DFT results

AgCuGa2Se4 (I-4) by SevenNet-0 (machine-learned potential) → compression modulus 52 GPa